Formula & Symmetry & Case & Functional & Result & observed \\
\hline
Bi$_2$FeF$_8$ & C2/m & neutral native bismuth interstitial, 33-atom cell, from the pure elements & DFT (PBEsol) & formation energy 3.0 eV & - \\
VCrFe2 & F-43m & (110) surface, 4.0 Å film & AM05 & net magnetic moment 0.6 μB/atom & - \\
In$_8$Te$_3$Se$_4$S & P3m1 & phosphorus-on-selenium substitution (site 3 of 4), 1 in 12 & rVV10 & substitution energy 1.4 eV & - \\
CsCl-type RuV & - & indium-on-vanadium substitution, 25% In & PBEsol+DMFT & largest lasting moment of a d shell in the paramagnet 0.421 μB; largest instantaneous moment of a d shell 1.871 μB & - \\
CuK$_2$Br$_3$ & Pnma & selenium-on-bromine substitution (site 1 of 3), 1 in 24 & DFT (r2SCAN) & substitution energy 2.2 eV & - \\
Pd$_3$Ir & I4/mmm & (100) facet, 5.8 Å film & hybrid DFT (HSE06) & work function 5.3 eV & - \\
Bi5Sb7 & - & (010) film, about 13 Å thick ({11-20} on the underlying hexagonal axes), with Sn for the outermost Sb & DFT (r2SCAN) & work function 4.1 eV & - \\
In$_6$IrSe$_2$S & P1 & bromine-on-selenium substitution (5-fold site), 1 in 6 & DFT (r2SCAN) & substitution energy -0.6 eV & - \\
Al$_4$CaSrPo$_8$ & P422 & - & DFT (PBEsol) & bulk modulus 29 GPa & - \\
RhHf$_3$S$_6$ & R-3 & - & MACE-MPA-0 (machine-learned potential) & bulk modulus 81 GPa & - \\
ZnPtRhTi & I-4m2 & (100) facet, 6.0 Å film & DFT (PBEsol) & density of states within about 0.2 eV of the Fermi level 0.910 states/eV per atom & - \\
AuPt$_2$CaO$_6$ & C2/m & - & DFT (PBEsol) & lattice constant a 7.188 Å; lattice constant b 10.19 Å; lattice constant c 3.324 Å & - \\
hexagonal ditungsten trinitride & - & - & vdW-DF3-opt2 & volume 11 Å³/atom & - \\
La2AgSn2 & P4/mbm & (100) surface, 15.2 Å film & DFT (PBEsol) & surface energy 1.0 J/m2 & - \\
PdIr$_2$Cr & R-3m & - & MS-B86bl & calculated band gap 0.0 eV & - \\
MgAg2TiS4 & I-4 & As substituting for S, 1 in 16 & DFT (r2SCAN) & substitution energy 2.5 eV & - \\
MgLa4Zn & P4/mmm & neutral Mg vacancy, 24-atom cell & hybrid DFT (HSE06) & density of states within about 0.4 eV of the Fermi level 1.022 states/eV per atom & - \\
Ga$_3$PtSc$_2$YGe$_2$ & Amm2 & neutral hydrogen interstitial, 36-atom cell, from the pure elements & DFT (r2SCAN) & formation energy 0.4 eV & - \\
Al$_6$AsP$_5$ & Cm & sulfur-on-phosphorus substitution (site 2 of 3), 1 in 15 & DFT-LDA & calculated widest gap near the Fermi level 1.454 eV; calculated gap between filled and empty levels 0.000 eV & - \\
MnP-type iridium monosilicide & - & (010) facet, 6.5 Å film & vdW-DF3-opt1 & density of states within about 0.2 eV of the Fermi level 0.457 states/eV per atom & - \\
Al$_3$InAs$_3$Sb & Cm & - & hybrid DFT (HSE06) & volume 26 Å³/atom & - \\
Sc2Te & I4/mmm & neutral H interstitial, 30-atom cell & SOGGA & density of states within about 0.4 eV of the Fermi level 0.897 states/eV per atom & - \\
MoLi$_2$OF$_5$ & Cm & - & DFT (r2SCAN) & lattice constant a 4.894 Å; lattice constant b 8.583 Å; lattice constant c 4.518 Å & - \\
HfZrTiPd4As4 & P1 & neutral As vacancy (next to 4 Pd, 2 Ti and 2 Zr), 33-atom cell & DFT (r2SCAN) & mean outward shift of the defect site's first shell of neighbours -0.063 Å; largest shift of a host atom 0.297 Å & - \\
In$_4$AuIrSr$_2$ & Amm2 & - & DFT (r2SCAN) & lattice constant a 7.937 Å; lattice constant b 4.508 Å; lattice constant c 11.18 Å & - \\
GeBiSbTe4 & C2/m & isolated sheet, thickness of 2 layers & HSE06@PBE & calculated smallest direct gap 0.908 eV & bulk GeBiSbTe4 (trigonal, R-3m): band gap = 0.2 eV \\
MAX-phase GaTi$_2$C & - & antimony-on-gallium substitution, 1 in 8 & hybrid DFT (HSE06) & substitution energy -0.3 eV & - \\
ZnSr$_2$O$_2$I$_2$ & I4/mmm & 2D sheet, 3 layers & MACE-MPA-0+D3(BJ) (machine-learned potential) & cleavage energy 0.3 J/m2 & - \\
Ga$_8$Pt$_6$Si & R-3 & - & MS0 & density of states within about 0.4 eV of the Fermi level 0.196 states/eV per atom & - \\
BiSc$_3$Te$_2$ & I4/mmm & - & PET-OMAD-S (machine-learned potential) & shear modulus (Hill average) 36.58 GPa; Young's modulus (Hill average) 93.65 GPa; elastic constant C11 115.1 GPa; elastic constant C12 76.38 GPa; elastic constant C13 19.69 GPa; elastic constant C33 176.6 GPa & - \\
Al$_8$CuRhTi$_2$ & P4/mmm & silicon-on-aluminum substitution (next to 5 Al, 2 Rh and 2 Ti), 1 in 16 & hybrid DFT (HSE06) & density of states within about 0.4 eV of the Fermi level 0.334 states/eV per atom & - \\
Zr$_8$N$_2$O$_3$ & C2/m & - & DFT (PBEsol) & density of states within about 0.4 eV of the Fermi level 0.469 states/eV per atom & - \\